Simulation summary

PBE run on beta-KSbP2Se6 finished: ΔEf = -0.38 eV per atom
r²SCAN+U run on MnWO3F3 (No. 1) finished: ΔEf = -2.47 eV per atom
r²SCAN+U run on potassium cobalt fluoride (No. 221) finished: ΔEf = -2.69 eV per atom
r²SCAN+rVV10 run on RbMnSe2 (No. 119) finished: ΔEf = -0.97 eV per atom
r2SCAN run on downeyite (selenium dioxide) finished: ΔEf = -0.70 eV per atom; vs measured: formation enthalpy = -56.33 kcal/mol (298 K)
r2SCAN run on LiGdSi (P-62m) finished: ΔEf = -0.61 eV per atom
HSEsol run on CsBa3SnCl3 (Pm-3m) finished: ΔEf = -1.80 eV per atom
r2SCAN run on SrFe2AsN (Cmcm) finished: ΔEf = -0.62 eV per atom
r²SCAN+rVV10 run on La3SnSe3 (No. 5) finished: ΔEf = -1.96 eV per atom
r²SCAN+U run on ScUF8 (No. 81) finished: ΔEf = -3.87 eV per atom
r²SCAN0 run on CsAlSiO4 (Pna21) finished: ΔEf = -3.10 eV per atom
r²SCAN+rVV10 run on Ba2CuO2Cl2 (No. 139) finished: ΔEf = -2.42 eV per atom
r2SCAN run on ZrRh2Zn (Fm-3m) finished: ΔEf = -0.85 eV per atom
r²SCAN+rVV10 run on Li5PS (No. 194) finished: ΔEf = -1.08 eV per atom
r2SCAN run on YRhIrSi2 (No. 129) finished: ΔEf = -1.15 eV per atom
PBE run on OsSbTe (No. 14) finished: ΔEf = -0.06 eV per atom
rev-vdW-DF2 run on SnP2S6 (R3) finished: ΔEf = -0.30 eV per atom
r2SCAN run on Eu2MgIn (No. 225) finished: ΔEf = -0.38 eV per atom
r2SCAN run on LiAg2F4 (No. 140) finished: ΔEf = -1.75 eV per atom
r2SCAN run on rhombohedral Th2Co17 finished: ΔEf = -0.06 eV per atom
r2SCAN run on AgCo2SeCl3 (No. 115) finished: ΔEf = -0.65 eV per atom
r²SCAN+U run on CrSnF6 (No. 139) finished: ΔEf = -2.71 eV per atom
r2SCAN run on BaCa2Cd4Zn2 (No. 74) finished: ΔEf = -0.31 eV per atom
r2SCAN run on SrCaN2 (No. 12) finished: ΔEf = -0.78 eV per atom